DFT results

With r2SCAN on r2SCAN+rVV10 geometries, we obtain for a surface Zn atom (bonded to 5 O; 1.2 Å below the adsorbate-free surface's top heavy atom; one of 2 alike) beside reacted EtSH (split into C2H5S (on Zn) and H (on O)) on (0001) face of wurtzite-structure ZnO after hydroxylation, carrying 5.6 OH bridges per nm² (surface concentration Γ = 0.92 nm⁻²) (remark: the slab has an unscreened polarization field; other products may be lower) a Bader charge of Zn (ground state) of 1.33 e, a Bader charge of Zn (with the core hole, counting its charge) of 1.91 e and a range of the initial-state Zn 2p3/2 shifts over the like atoms (highest less lowest) of 0.11 eV.

Calculations on a surface Zn atom (bonded to 3 O; 1.9 Å below the surface's top heavy atom; one of 2 alike) of bare non-crystalline InGaZnO$_{4}$ with r2SCAN on r2SCAN+rVV10 geometries (remark: one small patch, and a learned potential made the glass) yield a Bader charge of Zn (ground state) of 1.25 e, a Bader charge of Zn (with the core hole, counting its charge) of 1.82 e and a range of the initial-state Zn 2p3/2 shifts over the like atoms (highest less lowest) of 0.30 eV.